{"formula": "ScFe4P2", "sg": "P42/mnm", "xc": "PBEsol", "E_f [eV per atom]": -0.83}
{"formula": "Cd3ZnSe4", "sg": "Pm", "case": "neutral Cd vacancy (site 3 of 3), 32-atom cell", "xc": "r2SCAN", "avg. 1NN radial relaxation around the defect (+ outward, − inward) [Å]": -0.193, "largest host-atom relaxation distance [Å]": 0.276}
{"formula": "TiSbSe4", "sg": "C2/m", "xc": "rVV10", "E_f [eV per atom]": -0.58}
{"formula": "NaAlSe2 (110)", "sg": "I-42d", "case": "t_film = 9.4 Å", "xc": "r2SCAN", "VBM depth below vacuum [eV]": 5.79}
{"formula": "Zr2TiSe6", "case": "sheet", "xc": "HSE06", "electron affinity χ [eV]": 5.07}
{"formula": "Y2Sc4Ge3O2", "sg": "I4/mmm", "xc": "r²SCAN+D3(BJ)-ATM", "average DOS within approximately ±0.4 eV of the Fermi level [states/eV per atom]": 0.491}
{"formula": "NbW4Mo (100)", "sg": "C2/m", "case": "t_film = 3.9 Å", "xc": "PBEsol", "calculated VBM–CBM gap [eV]": 0.00}
{"formula": "GaAlSe3", "sg": "Cmc21", "xc": "rev-vdW-DF2", "E_f [eV per atom]": -0.71}
{"formula": "InGa4AsSb4 (100)", "sg": "Imm2", "case": "t_film = 8.7 Å", "xc": "r2SCAN", "electron affinity χ [eV]": 3.91}
{"formula": "CsLiHgTe2", "sg": "I-4m2", "case": "sodium substituting for lithium (NaLi), 1 out of 5", "xc": "PBE0", "calculated widest gap in the density of states around EF [eV]": 2.010, "calculated energy gap between occupied and unoccupied states [eV]": 2.010}
{"formula": "HfZrTa4", "sg": "F-43m", "xc": "HSE06", "average DOS within approximately ±0.4 eV of the Fermi level [states/eV per atom]": 1.602}
{"formula": "CoTeO3", "sg": "Pnma", "case": "(001) surface, 5.3 Å film", "xc": "HSE06", "remark": "not the ground state", "VBM depth below vacuum [eV]": 6.15}